r2SCAN+rVV10 gives monoclinic In2LiTe3I in Cm a ΔE_f of -0.65 eV per atom.
at 1064 nm, r2SCAN carried to HSE06's gap by Miller's rule gives tetragonal Ga2Zn3Si3N8 in P-4 (wavelength: 1064) a maximum phase-matched d_eff at 1064 nm of 0.00 pm/V, a nonlinear optical figure of merit d²/n³ for phase matching at 1064 nm of 0.00 pm²/V², an orientationally averaged second-order non-linear coefficient d for a 1064 nm pump of 2.14 pm/V and a largest second-harmonic d coefficient for all-parallel polarisations at a fundamental wavelength of 1064 nm of 2.93 pm/V.
a learned potential, quasi-harmonic to first order, on a structure that the potential relaxed and DFT didn't predicts that hexagonal Au4BaSi in P6/mmm has an average linear thermal expansion coefficient at 300 K (machine-learning potential) of 16.2 ppm/K, an average Grüneisen parameter at 300 K from a machine-learning potential of 2.42, an α_V K_T (300 K, ML potential) of 4.63 MPa/K, a lattice thermal expansion coefficient (1/a)(da/dT) at 300 K with an ML potential of 21.4 ppm/K, a coefficient of thermal expansion in the b direction at 300 K calculated with a machine learning interatomic potential of 21.4 ppm/K and a coefficient of linear thermal expansion parallel to c at 300 K (machine learning force field) of 5.7 ppm/K.
DFT-HSE06 predicts that Tl2SrF4 in I4/mmm has a magnetic moment per atom of 0.00 μ_B/atom.
DFT-HSE06 gives tetragonal TiSiO4 (titanium orthosilicate) in I-4 a calculated VBM–CBM gap of 5.94 eV.
r2SCAN+D4 predicts that hexagonal BiTeCl (bismuth tellurochloride) in P6_3mc has a magnetic moment per atom of 0.00 μ_B/atom.
r2SCAN, of the electrons alone, at long wavelengths predicts that K2SiP2 in Ibam has a refractive index anisotropy (Δn) of 0.482 and a n of 2.245.
DFT-HSE06 gives trigonal Ga2CaSe2Br2 in P3m1 a calculated VBM–CBM gap of 1.89 eV.